At the GGA-PBEsol level, GeSi₆C [P3m1, No. 156] ((0001) in-plane biaxial strain of +1.5%) (remark: without LO-TO splitting) shows a highest Γ-point phonon frequency of 626 1/cm.

According to GGA-PBEsol, CdHfN2 [I-42d] (on the lattice of ZnHfN2) (remark: without LO-TO splitting) has a highest Γ-point phonon frequency of 844 1/cm.

According to GGA-PBEsol, Zr₂PdNiZn₂In₂ [P4̄m2, No. 115] (remark: without LO-TO splitting) has a highest Γ-point phonon frequency of 225 1/cm.

At the HSE level, CrCo₂Al [Fm3̄m, No. 225] (biaxially strained by +2% in the (001) plane, cell otherwise fixed) (remark: doubtful; without LO-TO splitting) shows a highest Γ-point phonon frequency of 344 1/cm.

At the GGA-PBEsol level, LaZrAu2Ge2 [P-3m1] (remark: without LO-TO splitting) shows a highest Γ-point phonon frequency of 202 1/cm.

At the r²SCAN level, InAlP₂ [R3m, No. 160] ((112̄0) in-plane biaxial strain of +3%) (remark: without LO-TO splitting) shows a highest Γ-point phonon frequency of 419 1/cm.

According to GGA-PBEsol, CaCu₃B [P6̄m2, No. 187] (remark: without LO-TO splitting) has a highest Γ-point phonon frequency of 405 1/cm.

At the rVV10 level, Zr2Sn3S10 [P-3m1] (remark: without LO-TO splitting) shows a highest Γ-point phonon frequency of 334 1/cm.

According to PET-OMat-S (machine-learned potential), NbAuLi [Cmme, No. 67] (remark: without LO-TO splitting) has a highest Γ-point phonon frequency of 347 1/cm.

According to GGA-PBEsol, LiInP [P3̄m1, No. 164] (remark: without LO-TO splitting) has a highest Γ-point phonon frequency of 370 1/cm.

At the r²SCAN level, VFePtPd [I4̄m2, No. 119] (remark: doubtful; without LO-TO splitting) shows a highest Γ-point phonon frequency of 201 1/cm.

When unstrained C (diamond, Fd-3m) is measured, the highest zone-centre phonon is 1332 cm⁻¹ (single crystal, T2g, Raman). According to DFT-LDA, C [R3̄m, No. 166] (+1.2% [0001] uniaxial strain) (remark: doubtful: the k-mesh, or the interpolation on it, may be too coarse; without LO-TO splitting) has a highest Γ-point phonon frequency of 1614 1/cm.

According to HSE06+D3(BJ), CuSiO₃ [Pmma, No. 51] (-1.5% [010] uniaxial strain) (remark: not the ground state; without LO-TO splitting) has a highest Γ-point phonon frequency of 1121 1/cm.

At the MACE-MPA-0 (machine-learned potential) level, Zr₆CdAg [Pm3̄, No. 200] (remark: without LO-TO splitting) shows a highest Γ-point phonon frequency of 158 1/cm.

According to HSE, Hf₄N₃O [Cmmm, No. 65] (remark: without LO-TO splitting) has a highest Γ-point phonon frequency of 655 1/cm.

According to GGA-PBEsol, CaRhO₆I [P312, No. 149] (remark: without LO-TO splitting) has a highest Γ-point phonon frequency of 655 1/cm.